[revTPSS] cesium copper sulfide CsCu4S3 in P4/mmm, no. 123 (remark: doubtful: the average over energy may be far from the value at the Fermi level itself, and can even change the other way): density of states N(E) averaged over approximately E_F ± 0.2 eV = 0.524 states/eV per atom
[r²SCAN+SOC] BaAgAuTe2 in Cmme: direction-averaged hole mass m_h (harmonic mean) = 0.327 m0
[optPBE-vdW] In5P2As2Sb in Cm, +0.8% uniaxial strain along [100]: cell volume per atom = 30.1 Å^3/atom
[DFT (PBEsol)] Mn5S4Se in Cm, no. 8, keeping the Cd5S4Se lattice: softest optical mode frequency at q = 0 (negative if unstable) = 65.98 1/cm
[DFT (r2SCAN)] kotulskite (PdTe) in P63/mmc, no. 194, -2.4% isotropic strain within the (10-10) plane: density of states N(E) averaged over approximately E_F ± 0.2 eV = 0.484 states/eV per atom, average v_F = 5.864 10⁵ m/s, directionally averaged bare plasma frequency = 5.614 eV, direction-averaged resistivity scaling figure of merit (ρ_0λ) = 12.42 10⁻¹⁶ Ω m², total energy per atom referenced to zero strain = 8.117 meV per atom, mean in-plane stress (negative in compression) = -2.638 GPa
[PET-OMat-S (machine-learned potential)] NaLi2BiI6 in R3: Hill-averaged shear modulus G_H = 6.56 GPa, modulus of elasticity (Hill average) = 17.12 GPa, c11 = 24.12 GPa, c12 = 10.65 GPa, c13 = 9.39 GPa, c33 = 24.15 GPa
[DFT (PBEsol)] ZnPbSn2P3Sb in P1, no. 1, -1% isotropic strain within the (100) plane (remark: without LO-TO splitting): top zone-centre optical mode = 333 1/cm
[SCAN0] B3 MgSe: computed smallest valence-to-conduction band gap at the same k-point = 4.656 eV [expt.: band gap 4.05 eV (zinc blende, 300 K)]
[PET-OMAD-S (machine-learned potential)] Hf-W-Ga compound Hf2WGa3 in R-3m, no. 166: c44 = 98.89 GPa, Poisson's ratio (Hill) = 0.265, aggregate compressional wave velocity V_P = 4.510 km s⁻¹, shear sound speed (polycrystalline) = 2.551 km s⁻¹, θ_D from elastic constants = 330.2 K
[HSEsol] rock salt ZrN in Fm-3m, no. 225, +3% biaxial strain parallel to (111), zero out-of-plane strain: density of states N(E) averaged over approximately E_F ± 0.2 eV = 0.293 states/eV per atom, average v_F = 11.35 10⁵ m/s
[MACE-MPA-0 (machine-learned potential)] PtPdAgIn in Pmmm (remark: without LO-TO splitting): top zone-centre optical mode = 164 1/cm
[SevenNet-l3i5 (machine-learned potential)] BaAl4Ge2Si in P4/mmm, no. 123 (remark: doubtful: it relaxed to a cell whose proportions differ from the given one's by over 8%): softest optical mode frequency at q = 0 (negative if unstable) = 29.12 1/cm
[MACE-MPA-0+D3(BJ) (machine-learned potential)] yttrium aluminum gallium oxide Y4AlGa3O12 in P-1, no. 2: cell volume per atom = 11.0 Å^3/atom
[DFT (r2SCAN)] magnesium zinc oxide MgZnO2 in R3m, no. 160, P = 4 GPa: total (electronic + ionic) dielectric constant = 6.8
[DFT (PBEsol)] Sr-Ca-Ga compound SrCa2Ga in P4mm, no. 99: direction-averaged resistivity scaling figure of merit (ρ_0λ) = 20.02 10⁻¹⁶ Ω m², resistivity–mean free path product in the basal plane = 20.77 10⁻¹⁶ Ω m², product of resistivity and electron mean free path along the c direction = 18.68 10⁻¹⁶ Ω m², Poisson's ratio (Hill) = 0.242, aggregate compressional wave velocity V_P = 3.833 km s⁻¹, shear sound speed (polycrystalline) = 2.237 km s⁻¹
[rMS-RPBEl] strontium palladium platinum oxide Sr2PdPtO6 in P312, no. 149: direction-averaged hole mass m_h (harmonic mean) = 2.752 m0, enthalpy of mixing ΔH_mix from the P6322 end members SrPdO3 and SrPtO3 = -1.846 meV per atom
[DFT (r2SCAN)] BaRaCaWO6 in F-43m, no. 216: cell volume per atom = 15.1 Å^3/atom
[sX-LDA] Cd2Be2S3Se in R3m, no. 160, -1% strain applied along the [1-100] axis: computed smallest valence-to-conduction band gap at the same k-point = 2.173 eV
[DFT (r2SCAN)] FeNiAl2 in P4/mmm, on the lattice of FePdAl2: softest optical mode frequency at q = 0 (negative if unstable) = 167.7 1/cm
[hybrid DFT (HSE06)] NaCa2AsO in P4/mmm, no. 123: cell volume per atom = 19.5 Å^3/atom
[HISS] V-Cr-Mo compound V4CrMo3 in Fmmm, no. 69: computed E_g = 0.00 eV
[DFT (LDA)] scandium tantalum oxide ScTaO4 in I-4m2, no. 119, -0.75% strain applied along the [001] axis (remark: without LO-TO splitting): top zone-centre optical mode = 696 1/cm
[DFT (r2SCAN)] Ag3Zn in I4/mmm: cell volume per atom = 16.5 Å^3/atom
[hybrid DFT (HSE06)] strontium palladium antimonide SrPdSb in P63/mmc, no. 194: bulk elastic modulus = 59 GPa